{"formula": "InGa2Te3", "sg": "C2/m", "xc": "r2SCAN+rVV10", "lattice contribution to the thermal conductivity at 300 K, maximized over direction (Boltzmann equation, r2SCAN functional) [W m-1 K-1]": 7.62}
{"formula": "Li5Cu2Fe5O12", "sg": "Imm2", "xc": "r2SCAN+U+rVV10", "G [GPa]": 86, "Young's modulus of elasticity [GPa]": 216}
{"formula": "Ba4BiO6", "sg": "R-3c", "xc": "r2SCAN meta-GGA", "formation energy per atom [eV per atom]": -2.39}
{"formula": "Sc3Ni4Ge4", "sg": "Immm", "case": "(121) facet, no spin", "xc": "r2SCAN meta-GGA", "surface energy γ [J/m²]": 1.46}
{"formula": "CrSnSe3", "sg": "R-3", "case": "temperature: 300, mass of: Sn, mass: 28.1", "xc": "Boltzmann equation in r2SCAN+rVV10, with Sn's mass set to 28.1", "r²SCAN BTE mode-averaged phonon linewidth normalized by frequency at 300 K with mass substitution on one element [%]": 1.40, "wave-like tunneling fraction of the lattice thermal conductivity at 300 K from the Boltzmann transport equation in r2SCAN with the mass of one element altered [%]": 2.00, "4-phonon to total scattering rate ratio τ_4ph⁻¹/τ_tot⁻¹ for heat-carrying modes with one element's mass rescaled (phonon BTE, r2SCAN, 300 K) [%]": 8.0, "phonon MFP at 50% κL accumulation at 300 K from the r2SCAN BTE with the atomic mass of one element modified [nm]": 87.6}
{"formula": "MgVO3", "sg": "Cmcm", "xc": "r2SCAN meta-GGA", "maximum local magnetic moment [μB]": 0.71, "net magnetization [T]": 0.00, "E(lowest non-FM order) − E(FM) [meV per magnetic atom]": -1}
{"formula": "Heusler Co2TiSn", "sg": "Fm-3m", "xc": "r2SCAN meta-GGA", "photon-energy span of the hyperbolic band [eV]": 0.00, "chroma C*": 4, "L*": 81.2, "red–green coordinate a*": -4, "CIE b*": 2, "minimum principal-axis plasma energy ħω_p,min [eV]": 2.95}
{"formula": "silver aluminum telluride", "sg": "I-42d", "xc": "ensemble Monte Carlo (on r2SCAN's valleys corrected by HSE06)", "electron v_avg from x = 0 to 50 nm under an applied field of 100 kV/cm [10⁷ cm/s]": 3.31, "electron vd (100 kV/cm) [10⁷ cm/s]": 0.57}
{"formula": "CuAu-ordered GaAlAs2", "case": "(112) facet", "xc": "r2SCAN+rVV10", "surface energy γ [J/m²]": 0.92}
{"formula": "Rh7Pd", "sg": "Fm-3m", "xc": "r2SCAN meta-GGA", "formation energy per atom [eV per atom]": 0.06}
{"formula": "Ni2SbTe", "sg": "P-6m2", "xc": "r2SCAN+rVV10", "G [GPa]": 50, "Young's modulus of elasticity [GPa]": 132}
{"formula": "BaCu2SnSe4", "sg": "Ama2", "xc": "an optimally tuned hybrid (PBE-based)", "tuned short-range exact-exchange admixture [%]": 32.0, "second central moment of the Wannier function used in the tuning procedure [Å²]": 2.60}